DFT results

Formula, Symmetry, Case, Method, Result
zinc-blende BAs, -, "gap: HSE06, wavelength: 589, thickness: 500", r2SCAN with independent particles and HSE06's gap, polarization anisotropy of the absorption onset 0.00 eV; optical absorption coefficient α at 589 nm 0.00 per μm; theoretical maximum solar cell efficiency for a film 500 nm thick 0.0 %; high-frequency dielectric constant ε_∞ in the independent-particle approximation 8.50
Mn2ZnAl6Sb6Te3, R3, "gap: HSE06, wavelength: 248, thickness: 500", r2SCAN+rVV10 with independent particles and HSE06's gap, polarization anisotropy of the absorption onset 0.12 eV; optical absorption coefficient α at 248 nm 138.48 per μm; theoretical maximum solar cell efficiency for a film 500 nm thick 14.5 %; high-frequency dielectric constant ε_∞ in the independent-particle approximation 8.86
Zn4Sn2SeS3Cl8, Pm, -, r2SCAN+rVV10 with independent particles and HSE06's gap, polarization anisotropy of the absorption onset 0.92 eV; high-frequency dielectric constant ε_∞ in the independent-particle approximation 4.47; theoretical maximum solar cell efficiency for a film 500 nm thick 7.8 %; optical absorption coefficient α at 589 nm 0.12 per μm
MgZnIn4Ge2N8, Pm, "gap: own, wavelength: 589, thickness: 500", r2SCAN with independent particles and r2SCANh's gap, polarization anisotropy of the absorption onset 0.08 eV; optical absorption coefficient α at 589 nm 4.39 per μm; theoretical maximum solar cell efficiency for a film 500 nm thick 24.5 %; high-frequency dielectric constant ε_∞ in the independent-particle approximation 5.64
Ga4As4H4IBr3, Pm, -, r2SCAN+rVV10 with independent particles and HSE06's gap, polarization anisotropy of the absorption onset 2.04 eV; high-frequency dielectric constant ε_∞ in the independent-particle approximation 5.75; theoretical maximum solar cell efficiency for a film 500 nm thick 23.8 %; optical absorption coefficient α at 589 nm 3.59 per μm
TiVO3, C2/m, -, r2SCAN+U with independent particles and r2SCAN+U's gap, polarization anisotropy of the absorption onset 0.16 eV; high-frequency dielectric constant ε_∞ in the independent-particle approximation 10.48; optical absorption coefficient α at 589 nm 35.73 per μm; theoretical maximum solar cell efficiency for a film 30 nm thick 19.0 %
K2CuHgSiAs3, Pm, -, r2SCAN with independent particles and HSE06's gap, polarization anisotropy of the absorption onset 1.82 eV; high-frequency dielectric constant ε_∞ in the independent-particle approximation 10.26; theoretical maximum solar cell efficiency for a film 500 nm thick 20.3 %; optical absorption coefficient α at 589 nm 24.31 per μm
RbKCdSn, Pmmn, "gap: HSE06, wavelength: 589, thickness: 30", r2SCAN with independent particles and HSE06's gap, polarization anisotropy of the absorption onset 0.35 eV; optical absorption coefficient α at 589 nm 47.82 per μm; theoretical maximum solar cell efficiency for a film 30 nm thick 3.5 %; high-frequency dielectric constant ε_∞ in the independent-particle approximation 11.10
NbBO4, I41/amd, "gap: HSE06, wavelength: 400, thickness: 500", r2SCAN with independent particles and HSE06's gap, polarization anisotropy of the absorption onset 0.20 eV; optical absorption coefficient α at 400 nm 0.00 per μm; theoretical maximum solar cell efficiency for a film 500 nm thick 0.0 %; high-frequency dielectric constant ε_∞ in the independent-particle approximation 4.99; Abbe number V_d 27.1
Nb2V4O9, P-3c1, -, r2SCAN+U with independent particles and r2SCAN+U's gap, polarization anisotropy of the absorption onset 0.09 eV; high-frequency dielectric constant ε_∞ in the independent-particle approximation 11.77; optical absorption coefficient α at 589 nm 54.24 per μm; theoretical maximum solar cell efficiency for a film 30 nm thick 17.8 %
LiMg6Ga2AlTe9, Cm, "gap: HSE06, wavelength: 589, thickness: 500", r2SCAN+rVV10 with independent particles and HSE06's gap, polarization anisotropy of the absorption onset 1.71 eV; optical absorption coefficient α at 589 nm 4.91 per μm; theoretical maximum solar cell efficiency for a film 500 nm thick 23.7 %; high-frequency dielectric constant ε_∞ in the independent-particle approximation 6.26
Sc3VO6, R-3, -, r2SCAN+U with independent particles and r2SCAN+U's gap, polarization anisotropy of the absorption onset 0.02 eV; high-frequency dielectric constant ε_∞ in the independent-particle approximation 4.62; optical absorption coefficient α at 589 nm 0.09 per μm; theoretical maximum solar cell efficiency for a film 30 nm thick 1.0 %
AlMoO4, C2/m, -, r2SCAN with independent particles and G0W0's gap, polarization anisotropy of the absorption onset 1.12 eV; high-frequency dielectric constant ε_∞ in the independent-particle approximation 5.91; theoretical maximum solar cell efficiency for a film 500 nm thick 9.7 %; optical absorption coefficient α at 589 nm 0.00 per μm
Ra2CuO3, Immm, -, r2SCAN+U with independent particles and r2SCAN+U's gap, polarization anisotropy of the absorption onset 1.16 eV; high-frequency dielectric constant ε_∞ in the independent-particle approximation 6.09; optical absorption coefficient α at 589 nm 6.87 per μm
Na2BaS4, I4/mcm, -, r2SCAN+rVV10 with independent particles and HSE06's gap, polarization anisotropy of the absorption onset 0.03 eV; high-frequency dielectric constant ε_∞ in the independent-particle approximation 4.21; theoretical maximum solar cell efficiency for a film 500 nm thick 3.0 %; optical absorption coefficient α at 589 nm 0.00 per μm
GaAlSb2, P-4m2, -, r2SCAN+rVV10 with independent particles and HSE06's gap, polarization anisotropy of the absorption onset 0.03 eV; high-frequency dielectric constant ε_∞ in the independent-particle approximation 11.54; theoretical maximum solar cell efficiency for a film 500 nm thick 24.7 %; optical absorption coefficient α at 589 nm 3.69 per μm